Formula & Symmetry & System & expt. & Theory & Remark & Result \\
\hline
In2BiTe & R-3m & - & - & DFT-PBEsol & - & incompressibility 49 GPa \\
Nb$_3$ZrC$_3$ & R3m, #160 & - & - & DFT-PBEsol & - & electronic density of states near the Fermi level (within about 0.2 eV) 0.469 states/eV per atom \\
RbBa2TaO5 & Immm & - & - & DFT-PBEsol & without LO-TO splitting & ω$_{max}$(Γ) 671 1/cm \\
Mo4C3 & I4/mmm & - & - & rev-vdW-DF2 & doubtful: it includes the strain energy of another functional's geometry & formation energy from the elements -0.07 eV per atom \\
Cu$_2$YLa & Fm$\bar{3}$m, #225 & - & - & r²SCAN+SOC & - & electronic density of states near the Fermi level (within about 0.2 eV) 0.675 states/eV per atom \\
NaLiNi2O4 & P-1 & - & - & DFT-PBEsol & - & incompressibility 124 GPa \\
BiMgK & P4/nmm, #129 & 4 GPa & - & DFT-r2SCAN & without LO-TO splitting & ω$_{max}$(Γ) 278 1/cm \\
Ti2N & Cmcm & - & - & DFT-HSE06 & - & computed energy gap 0.00 eV \\
SiGe$_9$ & I$\bar{4}$m2, #119 & uniaxially strained by +0.8% along [110] & - & r²SCAN0 & - & computed energy gap 1.61 eV \\
SnGa & P$\bar{6}$m2, #187 & - & - & MS2 & doubtful & mean Fermi speed 13.36 10⁵ m/s \\
epsilon-SnCu$_3$ & Pmmn, #59 & shear strain of +4.5% between the [010] and [100] directions & - & DFT-PBEsol & - & electronic density of states near the Fermi level (within about 0.2 eV) 0.266 states/eV per atom; energy difference ΔE with respect to the unstrained lattice 5.516 meV per atom; shear stress σ$_s$ 2.751 GPa \\
RbKTl2BrCl3 & Pm & - & - & DFT-r2SCAN & - & ε(0) 10.8 \\
TiZr2N & Immm & on the lattice of HfZr2N & - & DFT-HSE06 & without LO-TO splitting & ω$_{max}$(Γ) 560 1/cm \\
InAgTe$_2$ & I$\bar{4}$2d, #122 & - & band gap = 0.99 eV (300 K, indirect, absorption) & r²SCAN+rVV10 & - & computed energy gap 0.51 eV \\
Sn$_2$AgMgSr & I$\bar{4}$m2, #119 & +3% strain along [001], no Poisson relaxation & - & HSE03 & - & min. optical phonon freq. at Γ (imag. as negative) 45.25 1/cm \\
V3W5 & Im-3m & - & - & PET-MAD-S 1.6 (machine-learned potential) & - & atomic volume 15.0 Å^3/atom \\
Be$_3$MgSe$_4$ & P$\bar{4}$3m, #215 & - & - & PET-OMAD-S (machine-learned potential) & - & directionally averaged lattice thermal conductivity κ$_L$ at 300 K 27.29 W m⁻¹ K⁻¹; orientation-averaged phonon thermal conductivity at 300 K for isotopically pure material 32.20 W m⁻¹ K⁻¹ \\
Zn$_4$CuRuLa$_2$ & Amm2, #38 & - & - & DFT-PBEsol & - & atomic volume 18.7 Å^3/atom \\
CuNi$_2$FeN & P4/mmm, #123 & - & - & DFT-PBEsol & - & net magnetization 0.57 Bohr magnetons per atom \\
AlGa$_3$In$_2$P$_6$ & P$\bar{4}$m2, #115 & - & - & DFT-r2SCAN & - & atomic volume 22.0 Å^3/atom \\
Ca$_2$MgF$_6$ & P$\bar{3}$1m, #162 & - & - & DFT (LDA) & - & m$_e$* 0.55 m_0 \\
Cd$_3$Ni$_2$Co & P4/mmm, #123 & lattice parameters set to CoNi$_2$Ga$_3$ values & - & DFT-PBEsol & - & electronic density of states near the Fermi level (within about 0.2 eV) 0.570 states/eV per atom \\
BaPbS2 & Pm & on the lattice of BaSnS2 & - & PBEsol+D3 & - & computed minimum vertical band gap 1.289 eV \\
Mg3Hg2ZnTe6 & P3m1 & - & - & PET-MAD-S 1.6 (machine-learned potential) & - & incompressibility 38 GPa \\